First-principles data

DFT-r2SCAN gives Mg₃MnO₄ (space group Cmmm) (remark: doubtful) a directionally averaged hole effective mass (harmonic mean) of 2.846 mₑ.
SevenNet-0+D3(BJ) (machine-learned potential) predicts that Kr (space group P63/mmc) (+2% uniaxial strain along [1-100]) (remark: without LO-TO splitting) has a highest phonon wavenumber at q = 0 (without LO–TO splitting) of 45 cm-1.
DFT-r2SCAN gives Ca₂CoO₂S₂Zn (space group P3m1) a total magnetic moment per atom of 0.4 μB per atom.
rVV10 predicts that Cl₆MgMn₂ (space group C2/m) (remark: not the ground state) has a conduction-band effective mass of 1.83 mₑ.
DFT-PBEsol predicts that CoLa₂Ni₄Si₃ (space group P4̄m2) has an average volume per atom of 16 Å³/atom.
DFT-r2SCAN predicts that Fe₂Ga₄NiY (space group R3̄m) (remark: doubtful: two programs disagree under PBEsol) has a lattice constant c of 26.29 Å.
DFT-r2SCAN predicts that Rb2MgH4 (space group I4/mmm) (on the lattice of Cs2MgH4) has a theoretical band-gap energy of 3.5 eV.
DFT-PBEsol gives a 2D sheet of SSe₃SnZr (uniaxial strain of +1% in the sheet plane, transverse to the shortest primitive vector) a theoretical band-gap energy of 0.0 eV.
DFT-PBEsol gives CoAuAgIn (space group I-4m2) an average volume per atom of 16 Å³/atom.
DFT-r2SCAN predicts that Cs2PbHgCl6 (space group Fm-3m) (-1.2% uniaxial strain along [111]) has a directionally averaged hole effective mass (harmonic mean) of 0.485 mₑ, a strain energy Es of 0.337 meV atom⁻¹ and a stress along the uniaxial loading direction (positive for tension) of -0.258 GPa.
RPA@r2SCAN gives CdNiPdSc (space group P4/nmm) an energy relative to the ordered F4̄3m structure of -42.44 meV atom⁻¹.
optB88-vdW gives As₂CdNa₄ (space group R3̄m) (+2.4% biaxial strain parallel to (0001)) a theoretical Eg^dir of 0.641 eV.